Computed values

## initially clean Si(111)-(2×2) adatom–rest-atom surface after adsorption of 7.8 H atoms per nm², reaction 1/2 H2(g) → H(surface), 1.53 nm² cell
rev-vdW-DF2//r2SCAN+rVV10 results
remark: r2SCAN+rVV10 missed its lab check on metals; a rebuilt layer, which a real surface needn't reach
average reaction energy from zero to this coverage: -0.83 eV
average ΔE of reaction over the coverage range from 5.2 per nm² to the present coverage: -0.81 eV

## lanthanum and niobium co-doped ZrO2, monoclinic P21/c polymorph, 12.5% and 12.5% of cation sites respectively, stress-free, one quasi-random Zr24La4Nb4O64 cell
HSE06 on r2SCAN+rVV10 geometries results
remark: not checked against measurements
theoretical band gap (counting any defect levels): 4.22 eV

## monoclinic Al7BN8 (space group Cm), Be_B defect, an ordered alloy
r2SCAN with HSE06 band edges + a polaron self-interaction correction results
remark: this method missed its lab check on levels
0–0 transition energy for electron capture starting from charge state 0: 4.02 eV
lattice relaxation energy for electron capture by the 0 charge state: 1.05 eV
mean phonon energy ħω for electron capture at q = 0: 69 meV
lower-bound estimate of the Huang–Rhys parameter S for electron trapping in charge state 0: 15.1
configuration-coordinate crossing-point barrier for electron capture by the 0 charge state: 2.12 eV
PL band width W(300 K) for electron capture by the 0 state: 0.68 eV

## Cd-doped monoclinic ZrO2 (P21/c) with Cd on 3.12% of cation sites and charge-compensating vacancies on 1.56% of O sites, stress-free, one quasi-random Zr31CdO63 cell
r2SCAN+rVV10 results
remark: not checked against measurements
mean optical dielectric constant: 4.85

## breakdown of SiCl(CH3)3 already adsorbed on ruthenium (0001) into SiCl(CH3)2* and CH3*
harmonic transition-state theory on r2SCAN+rVV10//rev-vdW-DF2 results
remark: the same calculation in rev-vdW-DF2 missed its lab check on barriers; only an estimate, as no saddle converged; further bonds break past the saddle
log10 of the forward rate coefficient in s⁻¹ at 200 °C: 3.4
log10 of the forward rate coefficient in s⁻¹ at 300 °C: 4.7
log10 of the forward rate coefficient in s⁻¹ at 400 °C: 5.6
log10 of the reverse reaction rate per site in s⁻¹ at unit coverages and 300 °C: -5.7
base-10 logarithm of the reactive sticking coefficient at 300 °C: -3.9

## clean molybdenum (110) surface, reaction MoCl5 → MoCl4* + Cl* at a full inhibitor layer of butanethiol (bound by BuSH → C4H9S* + ½ H2; 5.9 per nm²), 1.54 nm² cell
r2SCAN+rVV10 results
remark: not checked against measurements; the inhibitors move aside, over an unknown barrier
E(adsorbed products) − E(separated reactants): -1.52 eV

## amorphous ternary oxide containing indium and zinc in a mole ratio of 1 to 5, Zn atom (bonded to 4 O at 1.93 to 2.13 Å), defect-free, quenched sample 1
HSE06 on r2SCAN geometries results
remark: such values missed their lab check; a learned potential made the glass
⁶⁷Zn NMR quadrupolar coupling parameter C_Q: -21.6 MHz

## amorphous In-Zn oxide (In:Zn = 1:3), O atom (bonded to 2 In and 2 Zn; 3.01 Å from the defect) at an O vacancy (charge 0; the missing O was bonded to 2 In and 2 Zn; nearest metals In at 1.4 Å, Zn at 2.1 Å, In at 2.7 Å, Zn at 3.2 Å and Zn at 3.3 Å)
DFT (r2SCAN) results
remark: such values missed their lab check; a learned potential made the glass; includes a lasting rearrangement of the glass
¹⁷O C_Q: 3.69 MHz
quadrupolar asymmetry parameter ηQ: 0.75

## reaction Ti(N(CH3)2)2(NH2)Cl2* → Ti(N(CH3)2)2(HCl)(NH)Cl* on N/Ti-terminated TiN(100)
r2SCAN+rVV10//rev-vdW-DF2 results
remark: the same calculation in rev-vdW-DF2 missed its lab check; only an estimate, as no saddle converged
reaction barrier measured from the adsorbed reactant: 1.65 eV

## otherwise H-covered Si(001)-2×1, with one As atom just under the site, reaction Cl* + H* → HCl(g) (recombinative desorption) at neighbouring atoms of two dimers in one row (Si-Cl and Si-H), 2.36 nm² cell
r2SCAN+rVV10 results
remark: not checked against measurements
reaction energy to the separated products: 2.18 eV
energy of reaction to the adsorbed products (desorption not included): 1.94 eV
product desorption energy: 0.24 eV

## Ge-Si bond breaking by H2O, with assistance from NH3, in the water-solvated Ge(SiH3)(OH)2-SiH3 cluster model of SiGe, 3 further explicit waters, etchant at 1 mol/L, an alternative to the lowest path found, direct path with no adduct
ωB97M-V/C-PCM//B3LYP-D4 results
remark: this method missed its lab check; ωB97M-V's barriers for Ge and SiGe are far above those from measured etch rates
Gibbs free energy of activation ΔG‡ at 25 °C for the greatest climb from the reactants or any previously reached minimum: 110.4 kJ/mol

## gaseous SiFClBr⁻, singlet, anion of: bromochlorofluorosilyl radical
ωB97X-D3(BJ) results
r(Si-F): 1.653 angstrom
r(Si-Cl): 2.201 angstrom
r(Si-Br): 2.406 angstrom
angle subtended at Si by Br and Cl: 97 degrees
angle subtended at Si by Br and F: 96 degrees
angle subtended at Si by Cl and F: 97 degrees